Simulation summary

| Formula | Symmetry | Method | Phonon-limited electrical resistivity at room temperature [μΩ-cm] | Electron MFP for e-ph scattering ℓe-ph(300 K) [nm] |
|---|---|---|---|---|
| C15 YFe2 | - | phonons alone in PBEsol, with the spins held in order, at 300 K | 26.31 | 4.6 |
| TiMnCo3Ge | P3m1 | phonons alone in PBEsol, with the spins held in order, at 300 K | 42.41 | 5.6 |
| full-Heusler Rh2MnSn | - | phonons alone in PBEsol, with the spins held in order, at 300 K | 14.16 | 13.2 |
| Rh2FeGa | Fm-3m | phonons alone in PBEsol, with the spins held in order, at 300 K | 6.85 | 45.1 |
| D019 Fe3Sn | P63/mmc | phonons alone in PBEsol, with the spins held in order, at 300 K | 21.09 | 7.6 |
| LuMnCoB2 | I-4m2 | phonons alone in PBEsol, with the spins held in order, at 300 K | 23.03 | 6.3 |
| CoRh2Zn | Fm-3m | phonons alone in PBEsol, with the spins held in order, at 300 K | 7.61 | 32.0 |